DFT results

Compound  Symmetry  System  Theory  Remark  Thermoelectric power at 900 K and a carrier density of 1e+18 cm⁻³ [uV/K]  Thermoelectric power at 900 K and a carrier density of 1e+19 cm⁻³ [uV/K]  Thermoelectric power at 900 K and a carrier density of 1e+20 cm⁻³ [uV/K]  Thermoelectric power at 900 K and a carrier density of 1e+21 cm⁻³ [uV/K]
Ba2CaGa2As4  C2/m  electron carriers  r²SCAN+SOC  The undoped crystal's own electrons and holes change the coefficient by 10 μV/K or more up to 10¹⁸ per cm³ at 300 K, up to 10¹⁹ at 600 K and up to 10²⁰ at 900 K, and the second set's often at heavier doping and lower temperature too. Those values hang on the gap, and on giving electrons and holes the same relaxation time. r2SCAN usually makes a gap too narrow. HSE06 gives these bands a gap of 0.52 eV  -89  -109  -174  -38